First-principles data

- a-HfO₂ between two TiN(001) contacts, Ti atom (bonded to 6 N at 2.09 to 2.13 Å; 4.2 Å into the electrode from the electrode's outer plane) in a stack: PBEsol ΔSCF on r²SCAN geometries (remark: atoms' shifts narrowly missed their lab check; one small model of the interface; the stack has a lower, rebuilt form) Ti 2p3/2 BE (vs. EF, calibrated to one measured line) 455.60 eV, Ti 2p core-level shift relative to the mean binding energy inside the electrode -0.01 eV, Ti 2p core-level shift in the initial-state approximation, referenced to the mean line inside the electrode -0.01 eV, final-state term of ΔEB(Ti 2p) relative to the mean EB in the electrode interior 0.00 eV
- TiN(100) (clean surface), surface Ti atom (bonded to 5 N, and to O of the adsorbate; 0.1 Å below the adsorbate-free surface's top heavy atom) beside intact adsorbed AlMe2(OiPr), coverage 0.86 per nm²: r²SCAN ΔSCF on r²SCAN+rVV10 geometries (remark: its lab check passed, but had no case like this; its calibration, in a metal, may not carry over) Ti 2p3/2 BE (vs. EF, one-point calibration to experiment) 454.93 eV